Relaxed structures from a DFT study of an O vacancy near the interface of ZrO2/SiO2 on Si(001)

They can include metastable forms and reference structures, such as a clean host or a free molecule. Learned potentials proposed many of the starting structures, and made any amorphous part.

A periodic cell (H4O129Si122Zr33, charge -1, net moment 1 μB), relaxed in r2SCAN:
288
Lattice="10.8885 0 0 0 10.8885 0 1.0815 -0.3679 38.1182" pbc="T T T"
O 2.855 2.748 0.179
O 8.313 8.126 0.227
Si 4.035 3.874 0.314
Si 9.455 9.284 0.295
Si 1.589 1.756 0.448
Si 1.996 7.061 0.402
Si 7.186 6.991 0.515
Si 4.098 9.401 0.451
Si 7.505 1.807 0.582
Si 9.176 3.587 0.633
Si 2.818 0.066 1.64
Si 0.235 8.158 1.57
Si 8.474 0.033 1.742
Si 5.671 2.789 1.676
Si 3.022 5.476 1.748
Si 8.293 5.396 1.814
Si 5.626 8.209 1.776
Si 0.094 2.776 1.888
Si 4.266 1.388 3.003
Si 9.774 6.802 3.021
Si 1.523 9.541 3.026
Si 1.555 4.169 3.102
Si 7.028 9.584 3.079
Si 9.775 1.303 3.225
Si 6.92 4.112 3.184
Si 4.334 6.814 3.159
Si 5.62 0.035 4.413
Si 2.921 2.745 4.404
Si 2.903 8.198 4.414
Si 8.396 8.172 4.396
Si 8.34 2.714 4.467
Si 0.203 5.498 4.467
Si 0.248 10.841 4.521
Si 5.636 5.472 4.561
Si 1.6 1.376 5.817
Si 6.973 1.369 5.812
Si 4.244 4.084 5.832
Si 9.725 4.095 5.804
Si 7.05 6.84 5.833
Si 1.559 6.851 5.811
Si 4.277 9.547 5.793
Si 9.728 9.5 5.826
Si 8.353 -0.002 7.139
Si 2.942 0.019 7.188
Si 0.205 2.729 7.158
Si 5.627 2.731 7.167
Si 2.9 5.474 7.16
Si 8.383 5.451 7.19
Si 5.652 8.192 7.164
Si 11.085 8.16 7.193
Si 9.707 1.36 8.504
Si 1.553 4.114 8.519
Si 6.99 4.081 8.528
Si 4.285 6.808 8.52
Si 1.562 9.527 8.53
Si 7.02 9.545 8.532
Si 4.306 1.378 8.554
Si 9.736 6.805 8.566
Si 5.684 0.019 9.895
Si 11.045 -0.024 9.856
Si 8.337 2.703 9.879
Si 2.944 2.781 9.862
Si 5.637 5.442 9.889
Si 11.087 5.437 9.912
Si 2.941 8.175 9.884
Si 8.357 8.172 9.904
Si 1.551 1.376 11.101
Si 9.674 4.077 11.227
Si 1.575 6.812 11.246
Si 4.348 9.526 11.227
Si 7.018 1.352 11.316
Si 4.307 4.097 11.301
Si 6.982 6.807 11.253
Si 9.695 9.53 11.296
Si 2.958 0.078 12.422
Si 11.048 2.646 12.462
Si 8.328 5.449 12.608
Si 2.953 5.503 12.634
Si 11.096 8.163 12.606
Si 8.318 -0.049 12.725
Si 5.667 2.72 12.687
Si 5.672 8.169 12.661
Si 1.517 4.029 13.743
Si 1.662 9.597 13.765
Si 4.267 1.3 13.958
Si 9.774 1.312 13.959
Si 9.721 6.804 13.966
Si 7.004 4.105 14.066
Si 4.248 6.9 14.077
Si 6.992 9.469 14.188
Si 2.611 2.502 15.096
Si 10.925 5.168 15.107
Si 0.549 0.166 15.187
Si 8.716 2.948 15.232
Si 3.269 8.754 15.238
Si 5.08 10.386 15.267
Si 5.838 5.745 15.352
Si 8.229 7.832 15.498
O 1.555 1.373 15.639
O 9.832 4.068 15.713
O 7.044 6.753 15.8
H 0.828 5.798 16.187
O 3.046 3.314 16.434
O 8.166 2.168 16.56
O 11.185 10.218 16.579
H 5.349 -0.07 16.669
O 2.472 8.613 16.695
O 5.108 5.38 16.762
O 8.896 8.085 16.985
Si 1.273 9.33 17.549
O 6.464 3.521 17.94
Si 2.572 3.363 17.983
O 10.012 5.898 18.014
Si 7.854 2.696 18.063
O 1.053 3.97 18.091
Si 5.301 4.623 18.171
Si 9.773 7.489 18.229
O 11.217 8.219 18.243
O 9.22 3.459 18.532
O 2.636 1.876 18.584
O 3.812 4.179 18.67
Si 10.491 4.486 18.676
O 1.967 10.233 18.693
O 7.468 1.488 19.036
O 5.921 5.552 19.341
Si 2.058 0.722 19.542
O 9.006 7.733 19.659
O 11.45 1.205 19.952
O 6.638 10.075 20.042
O 10.733 4.732 20.243
Si 7.535 0.525 20.325
O 9.125 0.202 20.504
O 2.961 0.536 20.862
Si 6.382 5.172 20.852
Si 10.389 0.975 21.13
O 7.83 4.51 21.085
Si 9.211 7.98 21.26
Zr 5.964 8.794 21.389
O 5.308 4.12 21.498
O 6.381 6.632 21.566
O 10.412 8.92 21.602
O 7.091 1.191 21.719
O 3.264 5.702 21.754
O 4.104 8.185 21.822
O 10.029 2.369 21.932
Zr 9.717 4.42 21.862
O 9.34 6.567 22.104
O 7.878 8.568 22.077
O 2.87 3.103 22.199
Si 3.919 4.316 22.271
O 1.54 7.613 22.262
O 11.045 0.239 22.422
Si 3.03 7.144 22.437
O 5.326 10.287 22.659
Zr 3.191 0.978 22.786
O 11.305 4.756 23.178
Zr 0.699 9.183 23.203
Zr 7.601 6.625 23.393
O 2.599 9.922 23.372
Zr 6.603 0.831 23.633
O 4.883 1.918 23.639
O 1.647 1.741 23.823
O 3.89 4.525 23.93
O 6.477 5.008 23.944
O 8.871 4.842 23.98
Zr 10.446 1.491 24.075
O 8.439 1.97 24.095
O 3.385 7.176 24.093
O 5.899 7.627 24.079
Zr 1.862 3.778 24.212
Zr 4.45 9.198 24.279
Zr 10.46 5.989 24.773
O 8.775 7.433 24.836
O 11.471 7.826 24.788
O 10.622 10.559 24.877
O 6.325 10.114 24.974
Zr 7.528 3.603 25.142
Zr 5.035 5.939 25.092
O 3.82 0.245 25.234
O 11.008 3.043 25.337
O 1.415 5.448 25.489
O 6.561 1.712 25.599
Zr 4.535 2.241 25.799
O 2.697 3.024 25.991
O 5.606 4.04 26.099
O 3.704 8.671 26.126
Zr 2.124 7.279 26.152
O 6.708 6.34 26.447
O 3.748 5.987 26.627
O 9.872 5.963 26.678
O 8.536 9.678 26.789
Zr 6.726 -0.245 26.907
Zr 8.412 7.541 26.869
O 8.019 3.766 27.039
O 1.339 9.123 27.048
Zr 10.515 10.361 26.955
O 1.54 0.749 27.073
Zr 3.153 10.416 27.084
O 9.956 1.422 27.161
Zr 0.982 2.682 27.263
O 4.687 1.095 27.51
Zr 6.54 4.97 28.033
O 10.089 7.936 28.113
O 1.856 6.806 28.189
O 7.27 1.157 28.314
O 10.425 3.905 28.336
Zr 8.901 2.477 28.531
O 2.271 3.762 28.461
O 4.924 3.822 28.687
Zr 3.418 5.467 28.651
O 8.132 6.163 28.668
Zr 10.074 5.864 28.879
O 5.226 6.533 28.927
O 2.927 9.605 29.058
O 10.645 10.325 29.059
Zr 0.92 8.526 29.152
Zr 5.604 1.913 29.36
Zr 5.683 8.489 29.456
O 0.878 1.892 29.554
O 7.32 3.481 29.558
O 5.414 -0.228 29.906
O 3.698 1.577 30.065
O 11.104 6.989 30.303
Zr 2.319 3.012 30.384
O 7.335 8.345 30.427
O 9.238 1.867 30.455
O 2.845 5.169 30.534
Zr 3.587 10.444 30.741
Zr 10.886 0.506 30.778
O 9.584 4.676 30.931
O 4.485 8.6 31.133
O 1.016 9.421 31.07
O 5.856 2.545 31.443
Zr 7.935 3.275 31.565
O 1.935 0.94 31.829
O 1.064 3.74 31.909
Si 7.685 8.488 32.002
O 3.533 3.457 32.244
Si 10.585 4.562 32.183
O 7.092 4.982 32.248
O 9.163 7.955 32.263
Zr 11.16 7.952 32.324
O 2.432 7.28 32.449
O 9.876 0.096 32.493
O 7.434 10.019 32.455
Si 4.84 2.656 32.706
Zr 2.534 5.247 32.655
O 7.832 1.757 32.842
O 11.216 5.895 32.831
O 6.544 7.636 32.871
O 3.179 9.906 32.946
Si 8.392 0.275 33.11
O 4.244 1.187 33.102
Si 2.73 0.548 33.211
O 4.756 6.003 33.159
Zr 4.09 8.034 33.165
O 9.77 3.657 33.297
Si 6.404 6.005 33.253
O 5.439 3.361 34.056
O 11.169 8.772 34.145
O 1.905 0.844 34.534
O 2.428 5.252 34.625
O 8.223 0.083 34.734
O 7.194 5.903 34.682
Si 9.976 3.483 34.945
O 3.419 7.662 35.039
O 11.504 2.945 35.308
O 9.251 7.504 35.449
O 8.797 2.525 35.464
O 9.613 4.944 35.526
O 3.48 2.591 35.552
Si 5.11 2.839 35.577
Si 2.439 6.502 35.648
Si 10.744 8.178 35.573
O 6.192 1.609 35.729
Si 1.948 2.013 35.661
Si 8.469 6.103 35.673
Si 7.803 1.267 35.751
O 11.82 7.03 35.944
O 5.438 3.834 36.833
O 10.79 9.256 36.822
O 1.857 1.306 37.121
O 2.855 5.911 37.111
O 7.827 6.044 37.168
O 8.15 0.795 37.252
H 10.755 3.647 37.43
H 5.832 9.603 37.359
O 4.099 7.896 38.095

A periodic cell (H4O129Si122Zr33, charge +1, net moment 1 μB), relaxed in r2SCAN:
288
Lattice="10.8885 0 0 0 10.8885 0 1.0815 -0.3679 38.1182" pbc="T T T"
O 2.85 2.746 0.142
O 8.314 8.121 0.186
Si 4.027 3.873 0.309
Si 9.444 9.29 0.292
Si 1.584 1.759 0.445
Si 1.984 7.065 0.429
Si 4.087 9.394 0.434
Si 7.183 6.995 0.506
Si 7.5 1.811 0.576
Si 9.173 3.589 0.62
Si 2.815 0.064 1.627
Si 0.224 8.17 1.574
Si 8.466 0.036 1.735
Si 5.666 2.79 1.666
Si 3.021 5.473 1.75
Si 8.293 5.4 1.8
Si 5.622 8.212 1.762
Si 0.092 2.783 1.879
Si 4.263 1.386 2.991
Si 9.768 6.803 3.015
Si 1.523 9.547 3.022
Si 1.553 4.168 3.099
Si 7.024 9.584 3.07
Si 9.776 1.305 3.213
Si 6.922 4.114 3.17
Si 4.34 6.814 3.151
Si 5.619 0.037 4.404
Si 2.923 2.744 4.397
Si 2.906 8.199 4.405
Si 8.394 8.174 4.39
Si 0.249 -0.041 4.515
Si 8.342 2.716 4.457
Si 0.203 5.502 4.461
Si 5.642 5.472 4.553
Si 1.603 1.377 5.811
Si 6.976 1.371 5.8
Si 4.249 4.084 5.821
Si 9.728 4.097 5.795
Si 7.053 6.84 5.826
Si 1.563 6.853 5.802
Si 4.28 9.548 5.785
Si 9.73 9.502 5.816
Si 8.357 0.002 7.132
Si 2.946 0.02 7.183
Si 0.21 2.732 7.152
Si 5.633 2.732 7.161
Si 2.906 5.475 7.152
Si 8.389 5.453 7.185
Si 5.657 8.193 7.158
Si 11.09 8.164 7.185
Si 4.314 1.377 8.547
Si 9.715 1.36 8.496
Si 1.562 4.115 8.511
Si 6.998 4.082 8.521
Si 4.291 6.808 8.513
Si 1.568 9.528 8.524
Si 7.026 9.547 8.523
Si 9.744 6.807 8.56
Si 5.692 0.018 9.893
Si 11.054 -0.022 9.853
Si 8.346 2.704 9.874
Si 2.953 2.782 9.857
Si 5.646 5.444 9.883
Si 11.1 5.44 9.906
Si 2.949 8.175 9.882
Si 8.367 8.178 9.897
Si 1.564 1.376 11.096
Si 9.689 4.077 11.216
Si 1.586 6.813 11.246
Si 6.99 6.814 11.242
Si 4.356 9.524 11.226
Si 7.029 1.35 11.31
Si 4.316 4.099 11.295
Si 9.706 9.532 11.292
Si 2.968 0.077 12.423
Si 11.064 2.648 12.459
Si 2.967 5.503 12.635
Si 8.347 5.461 12.588
Si 11.108 8.166 12.604
Si 8.33 -0.047 12.725
Si 5.677 2.719 12.676
Si 5.683 8.166 12.664
Si 1.533 4.027 13.744
Si 1.675 9.593 13.769
Si 4.284 1.297 13.954
Si 9.792 1.313 13.956
Si 7.025 4.114 14.031
Si 9.733 6.806 13.961
Si 4.264 6.89 14.086
Si 7.005 9.471 14.187
Si 2.627 2.493 15.09
Si 10.941 5.174 15.101
Si 0.564 0.165 15.19
Si 8.733 2.969 15.198
Si 3.289 8.75 15.237
Si 5.869 5.73 15.344
Si 5.095 10.387 15.268
Si 8.237 7.83 15.491
O 1.572 1.371 15.651
O 9.847 4.077 15.72
O 7.058 6.749 15.815
H 0.838 5.806 16.185
O 3.073 3.294 16.438
O 8.144 2.204 16.521
O 11.204 10.221 16.592
H 5.358 -0.069 16.672
O 2.497 8.612 16.704
O 5.172 5.304 16.759
O 8.909 8.084 16.987
Si 1.292 9.321 17.543
Si 7.871 2.661 18.039
Si 2.58 3.351 17.973
O 10.02 5.889 18.018
O 6.443 3.427 18.064
O 1.057 3.949 18.077
Si 5.308 4.573 18.177
Si 9.794 7.483 18.21
O 11.238 8.208 18.247
O 9.215 3.449 18.537
O 2.638 1.873 18.607
Si 10.497 4.466 18.642
O 3.807 4.174 18.68
O 1.977 10.212 18.713
O 7.601 1.375 18.958
O 5.922 5.521 19.35
Si 2.046 0.711 19.533
O 9.041 7.719 19.664
O 11.424 1.182 19.937
O 6.665 10.042 20.048
O 10.741 4.695 20.225
Si 7.557 0.501 20.293
O 9.116 0.162 20.643
O 2.924 0.54 20.887
Si 6.36 5.132 20.854
Si 10.418 0.95 21.153
O 7.82 4.513 21.152
Si 9.246 7.951 21.254
Zr 5.986 8.744 21.355
O 5.298 4.077 21.521
O 7.017 1.253 21.619
O 6.333 6.591 21.583
O 10.418 8.913 21.645
Zr 9.734 4.387 21.824
O 3.303 5.706 21.822
O 4.129 8.2 21.934
O 10.054 2.338 21.976
O 9.394 6.538 22.109
O 7.884 8.496 22.065
O 2.832 3.113 22.247
Si 3.921 4.294 22.305
O 1.553 7.578 22.324
O 11.155 0.246 22.427
Si 3.052 7.142 22.5
O 5.415 10.24 22.659
Zr 3.122 0.969 22.799
O 11.318 4.718 23.186
Zr 0.716 9.181 23.215
Zr 7.614 6.565 23.337
O 2.63 9.899 23.415
Zr 6.569 0.884 23.511
O 4.858 1.917 23.617
O 1.632 1.748 23.898
O 3.902 4.489 23.977
O 8.894 4.801 23.967
O 6.488 4.976 23.974
Zr 10.44 1.476 24.09
O 8.415 1.936 24.065
O 5.94 7.604 24.133
Zr 1.866 3.77 24.235
O 3.408 7.179 24.168
Zr 4.52 9.199 24.293
Zr 10.511 5.979 24.71
O 8.8 7.337 24.798
O 11.482 7.823 24.815
O 10.569 10.508 24.839
O 6.327 10.198 25.004
Zr 7.576 3.613 25.131
Zr 5.052 5.927 25.117
O 3.764 0.316 25.216
O 10.959 2.992 25.42
O 1.443 5.45 25.492
O 6.575 1.757 25.593
Zr 4.521 2.264 25.797
O 2.695 3.047 26.04
O 5.624 4.046 26.149
Zr 2.179 7.299 26.142
O 3.756 8.775 26.19
O 6.686 6.364 26.507
O 9.913 5.884 26.646
Zr 7.226 0.049 26.678
O 3.782 6.013 26.66
O 8.539 9.421 26.708
Zr 8.476 7.346 26.813
Zr 10.458 10.217 26.905
O 1.281 0.766 26.98
O 9.26 1.061 26.974
O 8.005 3.768 27.047
O 1.338 9.123 26.999
Zr 3.01 10.537 27.01
Zr 1.033 2.755 27.312
O 4.456 1.185 27.532
Zr 6.52 4.938 28.061
O 10.124 7.879 28.082
O 1.906 6.855 28.188
O 10.369 3.796 28.293
O 7.084 1.123 28.392
Zr 8.807 2.408 28.498
O 2.244 3.854 28.494
Zr 3.441 5.537 28.711
O 8.171 6.113 28.659
O 4.886 3.856 28.752
Zr 10.098 5.803 28.907
O 5.257 6.574 28.948
O 2.859 9.673 28.989
O 10.611 10.321 29.005
Zr 0.917 8.511 29.131
Zr 5.488 1.911 29.391
O 0.915 1.881 29.486
O 7.309 3.454 29.536
Zr 5.63 8.529 29.57
O 5.298 -0.276 29.884
O 3.628 1.564 30.124
O 11.116 6.967 30.284
O 9.247 1.851 30.395
Zr 2.297 3.052 30.409
O 7.315 8.344 30.436
O 2.829 5.205 30.564
Zr 10.869 0.507 30.739
Zr 3.449 10.425 30.737
O 9.593 4.675 30.893
O 1.055 9.424 31.027
O 4.388 8.548 31.102
O 5.827 2.536 31.437
Zr 7.916 3.276 31.562
O 1.882 0.929 31.837
O 1.038 3.737 31.908
Si 7.689 8.469 32.021
O 3.515 3.466 32.235
Si 10.564 4.572 32.177
O 7.055 4.975 32.215
O 9.169 7.932 32.232
Zr 11.169 7.963 32.339
O 9.864 0.065 32.433
O 2.411 7.288 32.496
O 7.428 9.999 32.456
Si 4.813 2.65 32.712
Zr 2.522 5.249 32.7
O 7.839 1.736 32.779
O 11.202 5.903 32.819
O 6.529 7.622 32.857
O 3.148 9.901 32.929
Si 8.394 0.261 33.095
O 4.205 1.183 33.087
Si 2.695 0.545 33.222
O 4.732 6.009 33.17
Zr 4.059 8.032 33.245
O 9.726 3.672 33.268
Si 6.384 5.99 33.252
O 5.425 3.357 34.045
O 11.143 8.783 34.132
O 1.874 0.828 34.54
O 2.408 5.254 34.648
O 8.232 0.098 34.712
O 7.187 5.886 34.66
Si 9.955 3.489 34.934
O 3.392 7.652 35.068
O 11.485 2.944 35.262
O 8.761 2.54 35.423
O 9.222 7.515 35.41
O 3.46 2.588 35.514
O 9.61 4.959 35.495
Si 5.093 2.831 35.577
Si 10.708 8.193 35.574
Si 7.79 1.27 35.745
O 6.176 1.595 35.697
Si 1.926 2.014 35.661
Si 8.457 6.107 35.668
Si 2.397 6.493 35.691
O 11.78 7.034 35.916
O 5.429 3.831 36.816
O 10.774 9.27 36.807
O 1.837 1.318 37.115
O 2.805 5.905 37.139
O 8.151 0.804 37.234
O 7.817 6.046 37.153
H 5.812 9.588 37.332
H 10.738 3.635 37.405
O 4.089 7.884 38.075

A periodic cell (H4O129Si122Zr33, charge +1, net moment 1 μB), relaxed in HSE06:
288
Lattice="10.8885 0 0 0 10.8885 0 1.0815 -0.3679 38.1182" pbc="T T T"
O 2.857 2.722 0.157
O 8.32 8.106 0.213
Si 4.029 3.848 0.318
Si 9.454 9.266 0.301
Si 1.593 1.733 0.441
Si 1.99 7.049 0.415
Si 7.191 6.979 0.522
Si 4.089 9.38 0.452
Si 7.5 1.796 0.591
Si 9.167 3.569 0.644
Si 2.815 0.048 1.641
Si 0.232 8.146 1.58
Si 8.467 0.014 1.738
Si 5.665 2.772 1.681
Si 3.018 5.454 1.745
Si 8.293 5.383 1.819
Si 5.623 8.192 1.774
Si 0.096 2.757 1.877
Si 4.262 1.37 3.003
Si 9.772 6.786 3.024
Si 1.521 9.528 3.03
Si 1.552 4.15 3.097
Si 7.025 9.567 3.076
Si 9.776 1.285 3.213
Si 6.918 4.097 3.182
Si 4.335 6.793 3.154
Si 5.62 0.02 4.41
Si 2.92 2.73 4.401
Si 2.906 8.181 4.409
Si 8.394 8.158 4.395
Si 8.343 2.699 4.458
Si 0.204 5.481 4.464
Si 0.245 10.829 4.52
Si 5.636 5.456 4.561
Si 1.599 1.363 5.813
Si 6.975 1.355 5.803
Si 4.243 4.069 5.828
Si 9.726 4.08 5.797
Si 1.561 6.836 5.804
Si 7.05 6.825 5.829
Si 4.278 9.533 5.788
Si 9.726 9.487 5.822
Si 8.353 -0.013 7.136
Si 2.944 0.007 7.183
Si 0.206 2.717 7.154
Si 5.63 2.718 7.162
Si 8.386 5.438 7.186
Si 2.902 5.461 7.156
Si 11.087 8.148 7.187
Si 5.654 8.18 7.16
Si 9.71 1.348 8.498
Si 4.309 1.365 8.548
Si 1.555 4.102 8.514
Si 6.994 4.069 8.521
Si 4.287 6.797 8.514
Si 1.565 9.516 8.523
Si 7.021 9.535 8.526
Si 9.739 6.794 8.561
Si 11.05 -0.034 9.85
Si 5.687 0.009 9.893
Si 8.342 2.693 9.875
Si 2.948 2.771 9.859
Si 5.641 5.432 9.881
Si 11.094 5.428 9.908
Si 2.945 8.166 9.88
Si 8.361 8.164 9.898
Si 1.555 1.365 11.095
Si 9.682 4.068 11.219
Si 1.582 6.805 11.243
Si 6.982 6.801 11.241
Si 4.349 9.517 11.225
Si 7.023 1.342 11.31
Si 4.31 4.091 11.294
Si 9.701 9.522 11.288
Si 2.96 0.069 12.422
Si 11.058 2.638 12.459
Si 8.334 5.448 12.59
Si 2.963 5.499 12.632
Si 11.103 8.158 12.6
Si 8.326 -0.056 12.719
Si 5.67 2.713 12.676
Si 5.677 8.16 12.658
Si 1.53 4.022 13.738
Si 1.666 9.587 13.769
Si 4.275 1.293 13.948
Si 9.781 1.305 13.954
Si 7.011 4.106 14.041
Si 9.725 6.798 13.951
Si 4.256 6.895 14.082
Si 7.002 9.459 14.176
Si 2.622 2.493 15.091
Si 10.926 5.161 15.086
Si 0.558 0.165 15.186
Si 8.72 2.954 15.206
Si 3.284 8.757 15.236
Si 5.859 5.74 15.344
Si 5.094 10.381 15.25
Si 8.237 7.825 15.487
O 1.562 1.372 15.629
O 9.832 4.068 15.7
O 7.057 6.749 15.802
H 0.814 5.787 16.179
O 3.053 3.282 16.449
O 8.155 2.193 16.544
O 11.212 10.238 16.598
H 5.365 -0.078 16.653
O 2.506 8.647 16.714
O 5.151 5.351 16.764
O 8.911 8.075 16.982
Si 1.297 9.348 17.554
Si 7.867 2.692 18.046
Si 2.58 3.358 17.986
O 6.461 3.489 18.013
O 10.041 5.908 18.041
O 1.065 3.968 18.108
Si 5.309 4.606 18.172
Si 9.8 7.499 18.215
O 11.237 8.234 18.247
O 9.219 3.47 18.533
O 2.632 1.891 18.643
O 3.816 4.181 18.672
Si 10.501 4.481 18.662
O 1.969 10.236 18.736
O 7.534 1.461 19.018
O 5.918 5.535 19.361
Si 2.048 0.727 19.57
O 9.043 7.74 19.667
O 11.436 1.196 19.994
O 6.646 10.081 20.059
O 10.717 4.697 20.249
Si 7.539 0.537 20.319
O 9.109 0.199 20.593
O 2.923 0.565 20.926
Si 6.364 5.166 20.867
Si 10.385 0.977 21.169
O 7.816 4.54 21.172
Si 9.229 7.967 21.258
Zr 5.989 8.781 21.359
O 5.296 4.127 21.542
O 6.345 6.632 21.583
O 7.05 1.222 21.698
O 10.399 8.917 21.665
Zr 9.723 4.421 21.849
O 3.281 5.735 21.806
O 10.03 2.369 21.987
O 4.144 8.227 21.987
O 9.358 6.561 22.123
O 7.87 8.53 22.064
O 2.859 3.136 22.277
Si 3.917 4.34 22.316
O 1.56 7.646 22.288
O 11.036 0.245 22.47
Si 3.038 7.165 22.492
O 5.403 10.263 22.664
Zr 3.141 1.01 22.827
O 11.296 4.751 23.208
Zr 0.701 9.2 23.216
Zr 7.598 6.609 23.364
O 2.596 9.942 23.394
Zr 6.587 0.859 23.583
O 4.897 1.935 23.667
O 1.604 1.774 23.839
O 3.886 4.547 23.977
O 8.873 4.853 24.012
O 6.489 5.022 23.98
Zr 10.427 1.509 24.09
O 8.408 1.982 24.108
O 5.912 7.614 24.13
Zr 1.853 3.793 24.249
O 3.378 7.192 24.156
Zr 4.462 9.192 24.229
Zr 10.484 6.01 24.738
O 8.778 7.415 24.822
O 11.478 7.838 24.789
O 10.534 10.584 24.913
O 6.258 10.163 25
Zr 7.55 3.628 25.141
Zr 5.046 5.95 25.111
O 3.74 0.328 25.2
O 11.006 3.044 25.377
O 1.417 5.478 25.497
O 6.582 1.7 25.642
Zr 4.53 2.252 25.789
O 2.704 3.003 26.017
O 5.628 4.049 26.103
Zr 2.148 7.312 26.141
O 3.714 8.762 26.135
O 6.687 6.407 26.512
O 3.763 6.031 26.637
O 9.883 5.985 26.657
Zr 6.759 -0.06 26.837
Zr 8.459 7.46 26.825
O 8.407 9.65 26.88
O 1.434 0.755 27.018
O 8.013 3.805 27.037
O 1.301 9.147 27.015
Zr 10.455 10.372 26.974
Zr 3.04 10.484 27.014
O 9.881 1.417 27.198
Zr 0.956 2.704 27.289
O 4.714 0.989 27.457
Zr 6.536 4.968 28.043
O 10.085 7.943 28.096
O 1.899 6.86 28.179
O 7.241 1.211 28.342
O 10.421 3.931 28.329
O 2.263 3.783 28.454
Zr 8.897 2.531 28.557
Zr 3.398 5.482 28.644
O 8.141 6.182 28.638
O 4.928 3.783 28.664
Zr 10.071 5.886 28.9
O 5.224 6.517 28.947
O 2.872 9.678 29.005
Zr 0.911 8.543 29.132
O 10.637 10.33 29.051
Zr 5.594 1.947 29.384
O 0.905 1.899 29.526
O 7.32 3.522 29.567
Zr 5.634 8.45 29.588
O 5.37 10.574 29.832
O 3.707 1.568 30.038
O 11.113 7.002 30.267
O 9.263 1.899 30.433
Zr 2.329 3.026 30.377
O 2.857 5.166 30.514
O 7.312 8.318 30.452
Zr 3.539 10.447 30.702
Zr 10.891 0.519 30.762
O 9.593 4.693 30.916
O 1.031 9.424 31.041
O 4.411 8.553 31.095
O 5.859 2.543 31.427
Zr 7.942 3.302 31.584
O 1.951 0.931 31.791
O 1.076 3.746 31.874
Si 7.714 8.484 32.025
O 3.544 3.469 32.208
Si 10.598 4.565 32.166
O 9.195 7.956 32.224
O 7.081 4.986 32.25
Zr 11.184 7.959 32.331
O 7.467 10.021 32.432
O 9.888 0.114 32.451
O 2.438 7.283 32.469
Si 4.839 2.663 32.7
Zr 2.543 5.25 32.656
O 7.85 1.759 32.79
O 11.246 5.9 32.785
O 6.565 7.644 32.879
O 3.201 9.912 32.891
Si 8.412 0.286 33.095
O 4.245 1.189 33.058
Si 2.741 0.549 33.189
O 4.763 6.037 33.157
Zr 4.062 8.03 33.234
O 9.783 3.668 33.273
Si 6.411 6.014 33.268
O 5.43 3.359 34.044
O 11.153 8.759 34.129
O 1.908 0.838 34.498
O 2.445 5.266 34.6
O 8.238 0.098 34.707
O 7.197 5.902 34.683
Si 9.99 3.479 34.938
O 3.405 7.661 35.047
O 11.516 2.934 35.279
O 8.804 2.52 35.417
O 9.246 7.495 35.426
O 3.484 2.569 35.515
O 9.616 4.941 35.498
Si 5.111 2.824 35.575
Si 10.731 8.172 35.573
Si 7.814 1.27 35.744
O 6.205 1.602 35.685
Si 1.954 1.992 35.653
Si 8.473 6.096 35.683
Si 2.424 6.488 35.663
O 11.807 7.014 35.897
O 5.435 3.807 36.829
O 10.796 9.233 36.818
O 1.87 1.281 37.098
O 2.833 5.908 37.112
O 8.158 0.814 37.238
O 7.839 6.03 37.167
H 10.715 3.612 37.422
H 5.816 9.579 37.355
O 4.09 7.877 38.09
